First-principles data

| formula | symmetry | case | functional | remark | result |
|---|---|---|---|---|---|
| Sn5Ge3Si2 | R3m | - | HSE | - | volume 28.2 A^3/atom |
| delafossite AgAlO₂ | R3̄m, #166 | (0001)-plane biaxial strain: +1% | GGA-PBEsol | - | E_strain 2.172 meV/atom; mean biaxial stress (tension positive) 3.529 GPa |
| WGe2 | I4/mmm | +1.5% uniaxial strain along [100], other dimensions held | PET-OMAD-S (machine-learned potential) | - | lowest optical phonon frequency at Γ (imaginary shown as negative) 159.4 cm-1 |
| CsRbH₂S₂ | Pm, #6 | - | r²SCAN | doubtful | hole eff. mass (directional harmonic avg.) 1.245 m_0 |